Simulation summary

In2O3 (Ia-3) with Te on 3.12% of the In sites (9.5×10²⁰ cm⁻³) (periodic array of neutral dopants, site beside 6 O, at the undoped r2SCAN lattice, site symmetry 3, no spin-orbit coupling) was studied in LAK on r2SCAN geometries (remark: not checked against measurements; another form is close in energy, and other methods may prefer it), where its E_F − E_C equals 0.864 eV.

Within ωB97M-V//ωB97X-D3(BJ), the gas-phase dissociation Nb(tBu)F4⁺ → NbF4⁺ + tBu (remark: not checked against measurements; the ion is at best metastable) is found to have a dissociation energy at 0 K of 1.51 eV.

Within DD-RSH-CAM, a Li_B center in Al7BN8 [Cm, #8] (ordered alloy) is found to have a d_min(Li–N), q = -1 of 2.01 Å, a displacement of Li from the lattice site in charge state -1 of 0.30 Å, a d_min(Li–N), q = -2 of 2.05 Å and a displacement of Li from the lattice site in charge state -2 of 0.06 Å.

the isolated neutral Lu–Lu diatomic system (pair energy minus the sum of the isolated-atom energies, lowest state found) was studied in scalar-relativistic Hartree-Fock (remark: not checked against measurements), where its pair potential V(r) at r = 2.6 Å equals -0.135 eV.

Within r2SCAN meta-GGA, S substituting for Co at the coincidence interface of Si-terminated CoSi2(111) with Ta-terminated WC-type TaN(0001) (one solute atom per 0.86 nm², matched at 7:12 surface cells, rotated by 10.9°, TaN strained by -2.2% and -2.2%) (remark: not checked against measurements; an idealized interface, with no sites tried inside the TaN) is found to have a minimum segregation energy over all sites, relative to a substitutional site in bulk CoSi2 (negative if bound) of 0.02 eV.

gaseous WO(OH)3F was studied in ωB97X-D3(BJ), where its magnitude of the dipole moment equals 3.08 D.

Within CCSD(T) with measured sublimation enthalpies, the reaction Ir(EtCp)(chd)(g) + 9/2 CH3OH(g) → Ir(s) + 13/2 C2H4(g) + 9/2 HCHO(g) (chd: 1,3-cyclohexadiene) is found to have a heat of reaction at 298 K (ΔH) of 5.93 eV.

The band of the antisymmetric N-H stretch of NH2 bonded to Si (the lower in wavenumber of 2 such; one mode per cell) at the reacting site after the step N-H* + SiMe3(NMe2) → N-SiMe3* + HNMe2 on amorphous Si3N4 with 4.3 NH2 and 4.3 NH per nm² (1.2 nm² cell) was studied in DFT (PBEsol) (remark: not checked against measurements; one small patch, and a learned potential made the glass; the product may have lower forms), where its infrared intensity I_⊥ (per cell, field perpendicular to the surface plane) equals 0.2 km/mol.

Within r2SCAN meta-GGA, an extra Rh atom in amorphous GeS2 (charge 0, mean over cells' lowest sites) (remark: a learned potential made the glass; the guest binds to a flaw of the glass in some cells) is found to have a Rh Bader charge of 0.19 e and a total magnetic moment of 1 μB.

a bilayer of ZrSSe (Se-Zr-S from the bottom) on ZrSe2 in AbC BaC stacking (sites lettered from the bottom, anions in capitals, strained to a common lattice) was studied in HSE06 on r2SCAN+rVV10 geometries (remark: not checked against measurements), where its computed VBM–CBM gap equals 1.08 eV.

An unsupported 0.8-nm-thick nanosheet with (111) faces, made of Ni [Fm-3m, #225] (4-layer slab) was studied in r2SCAN on rescaled PBEsol geometries (remark: not checked against measurements), where its energy per atom relative to the bulk crystal at 0 K equals 0.347 eV per atom and its effective surface energy γ_eff at 0 K (excess energy per nominal area) equals 2.12 J/m².

Within detailed balance with unit sticking on rev-vdW-DF2, MoH2Cp2 adsorbed on Mo(111) (remark: this method missed its lab check on binding energies; an adsorbate's ring lies on the surface, and has nearly left its metal; some starts fell apart, so it may be short-lived) is found to have a log10 of the desorption rate constant in s⁻¹ at 200 °C of -39.3, a log10 of the desorption rate constant in s⁻¹ at 300 °C of -29.3 and a log10 of the desorption rate constant in s⁻¹ at 400 °C of -22.4.

Within rev-vdW-DF2//r2SCAN+rVV10, the removal of one surface atom as InCl(g) on initially bare InP(110), after adsorbing 8.2 HCl per nm² (1.47 nm² cell) (remark: not checked against measurements; a rebuilt layer, which a real surface needn't reach; an upper bound) is found to have a removal energy at the easiest site found, with any ligands taken from the surface of 2.50 eV.

The V_Ga–Mg_Ga complex in alpha-GaN (net magnetization 0 μB (q = 0), 1 μB (q = -1), metastable geometry for q = -1) was studied in HSE06 hybrid DFT (remark: a lower electronic state was found; such energies were too low in their lab check), where its vertical emission energy for radiative capture of an electron by the defect in charge state 0 equals 0.30 eV, its vertical photoionization energy for electron emission from charge state -1 equals 2.36 eV, its vertical photoluminescence energy for hole capture at charge -1 equals 0.86 eV and its vertical hole photoionization energy of the defect in charge state 0 equals 2.91 eV.

An O atom (neighbours Zn at 1.93 Å (which has 4 O), Ga at 2.00 Å (5 O), Zn at 2.01 Å (4 O), Zn at 2.04 Å (5 O)) in amorphous Ga-Zn oxide (Ga:Zn = 1:2) (defect-free, quenched sample 5, 1 eV broadening, energy scale calibrated to ZnO's measured peak) was studied in r2SCAN with half a core hole (remark: not checked against measurements; a learned potential made the glass), where its O K-edge XAS peak cross-section (1st of 4 peaks) equals 0.92 Mb, its cross section at the 2nd of 4 maxima in the O K-edge NEXAFS equals 0.83 Mb, its σ_peak (O K-edge XAS, peak 3 of 4) equals 0.99 Mb and its absolute height of the 4th of 4 oxygen K-edge XAS peaks equals 0.42 Mb.

gaseous CoH(CO)3 (name: tricarbonylhydridocobalt) was studied in binary-encounter-Bethe (BEB) theory on G0W0 levels//ωB97X-D3(BJ) (remark: not checked against measurements), where its electron-impact TICS at 8 eV equals 0.0234 Å², its electron-impact TICS at 10 eV equals 0.349 Å², its electron-impact TICS at 12 eV equals 0.856 Å², its electron-impact TICS at 15 eV equals 1.65 Å², its electron-impact TICS at 20 eV equals 3.76 Å² and its electron-impact TICS at 30 eV equals 7.75 Å².

monoclinic Hf0.5Zr0.5O2, space group P21/c, with Mg on 3.12% and Ta on 6.25% of cation sites (σ = 0, single SQS configuration, Zr15Hf14Ta2MgO64) was studied in r2SCAN meta-GGA (remark: not checked against measurements), where its orientationally averaged ε_∞ equals 4.72.

The etch step CH2F2(g) → CH2F (on 1 O) + F (on 1 Ge) (CH2F2 breaking its C-F bond) on pristine (110) facet of rutile-phase GeO2 (1.07 nm² supercell) was studied in r2SCAN+rVV10 (remark: not checked against measurements; sensitive to the slab's thickness), where its adsorption energy ΔE_ads of the unreacted species (more negative = more strongly bound) equals -0.85 eV and its reaction energy ΔE_r (product relative to isolated reactants) equals -2.03 eV.

gaseous Co(MeCp)(C4H6)⁻ (doublet, rearranged, anion of: (butadiene)(methylcyclopentadienyl)cobalt) was studied in PBE0-D3(BJ)//ωB97X-D3(BJ) (remark: a ground state's spin is unsure), where its E_el(quartet) − E_el(doublet) equals 0.12 eV.

AlH(CH3)2* → AlH(CH3)* + CH3* on Cp-precovered (3.7 nm⁻²) Al/Ni-terminated NiAl(110) (1.64 nm² surface supercell) was studied in optB88-vdW//rev-vdW-DF2 (remark: this method puts whole depositions too far uphill; the layer rearranges into a higher form than its reference, and a lower one may exist), where its reaction energy with each species adsorbed separately equals 0.31 eV.

Within PBEsol on r2SCAN geometries, an extra Ta atom in amorphous Si3N4 (charge +2, Fermi level at mid-gap, mean over cells' lowest sites) (remark: not checked against measurements; a learned potential made the glass; the guest binds to a flaw of the glass in some cells) is found to have an E_sol vs. bulk Ta of 1.88 eV and a solution energy with a gas-phase Ta atom as reference of -7.05 eV.

Within r2SCAN + T-matrix and Boltzmann transport, a Na_i center in rock-salt MgO (charge state +1, free-carrier scattering neglected, defect concentration 1 × 10²⁰ cm⁻³) (remark: this method missed its lab check on dopants that give free carriers; the defect's scattering is probably a little low; may not be converged in the phonon mesh) is found to have a lattice thermal conductivity κ_L at 200 K of 47.6 W/(m·K), a lattice thermal conductivity κ_L at 400 K of 27.3 W/(m·K) and a lattice thermal conductivity κ_L at 600 K of 18.8 W/(m·K).

The recoil ejection of HfS from the surface of monoclinic HfO2(-111):S (3.1 S per nm² in place of O, initially bare) (HfS (bridging ligands included) kicked normal to and out of the surface, 4 Hf-O, 1 Hf-S and 1 S-Hf bonds to the surface, Hf lying 1.48 Å below the top atom, 1.31 nm² lateral cell, 0 K) was studied in r2SCAN molecular dynamics (remark: not checked against measurements; may be off, as the trajectory didn't conserve energy well), where its outward translational energy of desorbed HfS2 (estimated, 17.27 eV recoil) equals 0.12 eV.

Within DFT (PBEsol), the band of the Si-O stretch of OH bonded to Si (one mode per cell) at the reacting site before the step O-H* + SiMe3(NMe2) → O-SiMe3* + HNMe2 on hydroxylated α-quartz SiO2(10-10) with 7.6 vicinal Si–OH per nm² (1.3 nm² supercell) (remark: not checked against measurements; less sure, as it couples to atoms that were held) is found to have an infrared intensity I_⊥ (per cell, field perpendicular to the surface plane) of 35 km/mol.